NbZrTa2Ge2 in I4mm, No. 107 by LDA (remark: doubtful: it includes the strain energy of another functional's geometry) -> formation energy -0.5 eV atom⁻¹
L12 AgCu3 in Pm-3m, No. 221 by HSE -> formation energy 0.1 eV atom⁻¹